First-principles data

orthorhombic niobium platinum boride NbPtB (Cmcm, #63), V$_{Nb}$[0], 30 atoms per supercell, pure elements as reference
functional: r²SCAN+rVV10
remark: doubtful: it includes the strain energy of another functional's geometry
ΔE$_f$: 4.29 eV

tetragonal Mn-Co-Ga compound MnCoGa$_2$ (P4/mmm, #123), Ir$_{Co}$, on 1 of 8 sublattice sites
functional: GGA-PBEsol
density of states within about 0.4 eV of the Fermi energy: 0.527 states/eV per atom
DOS spin polarization near E$_F$: -17.54 %
total spin magnetic moment of the cell: 18.41 μB
largest atomic spin magnetic moment: 2.469 μB

WTiSiC3 (P3m1), (11-20) surface, 9.5 Å film
functional: r²SCAN+SOC
remark: doubtful: it includes the strain energy of another functional's geometry
γ$_{surf}$: 1.98 J m-2

monoclinic Zr-Ta-Ru compound ZrTa$_5$Ru$_6$ (P2/m, #10)
functional: HSE
theoretical E$_g$: 0.00 eV

Ca-Mg-Pt-Al compound CaMgPt$_2$Al, (100) thin film, around 10 angstroms thick, outermost aluminum swapped out for gallium
functional: vdW-DF3-opt1
workfunction: 3.89 eV

cubic Co-Fe compound CoFe (Pm-3m, #221)
functional: r²SCAN
density of states within about 0.4 eV of the Fermi energy: 0.472 states/eV per atom
DOS spin polarization near E$_F$: -48.46 %
largest atomic spin magnetic moment: 2.972 μB
experimental value: ordered moment = 2.9 μB (for Fe, ordered alloy, neutron diffraction and magnetometer)

monoclinic barium platinum arsenide Ba$_2$Pt$_8$As (Cm, #8), As$_{Pt}$[0] (next to 1 As), 33-site supercell
functional: r²SCAN
density of states within about 0.4 eV of the Fermi energy: 0.509 states/eV per atom

tetragonal La$_4$Cu$_4$O$_4$SSe$_3$ (P4mm, #99)
functional: GW (G₀W₀@r²SCAN)
theoretical largest E$_g$ near the Fermi energy: 2.466 eV
theoretical HOMO-LUMO energy gap ΔE$_{HL}$: 2.466 eV

Zr5Ti3N8 (P4/mmm)
functional: HSE
remark: doubtful: it includes the strain energy of another functional's geometry
ΔH$_f$: -1.78 eV atom⁻¹

monoclinic La$_4$GeP$_2$Se (P2/m, #10)
functional: MVS
density of states within about 0.4 eV of the Fermi energy: 0.239 states/eV per atom

orthorhombic Nb$_2$CN (Cmc2$_1$, #36), V$_{N}$[0], 32 atoms per supercell, pure elements as reference
functional: HSE
remark: doubtful: it includes the strain energy of another functional's geometry
ΔE$_f$: 3.34 eV

SrCuCo₂F₈ (Cmmm, #65), (010) slab, thickness t = 3.6 Å
functional: r²SCAN+rVV10
net magnetization: 0.58 μ_B/atom

tetragonal Ta-Nb-Co-Ga compound TaNbCo$_4$Ga$_2$ (P4/mmm, #123)
functional: BEEF-vdW
remark: doubtful: it includes the strain energy of another functional's geometry
ΔE$_{mix}$ vs. Fm-3m TaCo$_2$Ga and Fm-3m NbCo$_2$Ga: -0.637 meV/atom

SrMg2As2 (P-3m1), (10-11) surface, 10.1 Å film
functional: DFT-LDA
remark: doubtful: it includes the strain energy of another functional's geometry
γ$_{surf}$: 0.67 J m-2

monoclinic In$_3$GaS$_4$Te$_2$ (Cm, #8), Te$_{S}$[0] (site 2 of 4), 30-site supercell
functional: GGA-PBEsol
density of states within about 0.4 eV of the Fermi energy: 0.094 states/eV per atom

RbHS (R3m), (11-20) surface, 15.5 Å film
functional: r²SCAN
electron affinity: 1.28 eV

orthorhombic Si$_3$C$_2$Ge (Pmn2$_1$, #31), C$_{i}$[0], 24 atoms per supercell, pure elements as reference
functional: DFT-LDA
remark: doubtful: it includes the strain energy of another functional's geometry
ΔE$_f$: 1.76 eV

BaMoF6 (R-3m), (11-20) surface, 7.5 Å film
functional: PET-OMat-S (machine-learned potential)
γ$_{surf}$: 0.15 J m-2

monoclinic Zr-Zn-In compound Zr$_4$Zn$_2$In$_5$ (P2/m, #10)
functional: DFT-LDA
density of states within about 0.4 eV of the Fermi energy: 0.486 states/eV per atom

Co3Pd2Ni3 (P3m1)
functional: GGA-PBEsol
density of states within about 0.4 eV of the Fermi energy: 1.175 states/eV per atom
DOS spin polarization near E$_F$: -67.61 %
Voigt–Reuss–Hill shear modulus: 87.29 GPa
Young's modulus E in the Hill approximation: 231.4 GPa
elastic constant C$_{11}$: 358.7 GPa
elastic constant C$_{12}$: 170.1 GPa

ScNbO4 (C2/c), (010) surface, 15.7 Å film
functional: GGA-PBEsol
remark: doubtful: the cells may differ in a second way, such as a distortion that only some of them made, so their differences needn't come from the stated change
electron affinity: 3.55 eV

tetragonal titanium vanadium carbide TiVC (I-42d, #122), (110) facet, 7.3 Å thick film
functional: v2-sregTM
remark: doubtful: the cells may be in different spin or electronic states, so their differences needn't come from the stated change
density of states within about 0.2 eV of the Fermi energy: 0.768 states/eV per atom

KLa2TaO6 (R3), Ba substituting for K, 1 in 4
functional: SOGGA
remark: doubtful: it includes the strain energy of another functional's geometry
ΔE$_{sub}$: -0.69 eV

Y4PtAl3 (Pmm2), neutral Al-on-Pt antisite, 32-atom cell, from the pure elements
functional: r²SCAN
ΔE$_f$: 1.87 eV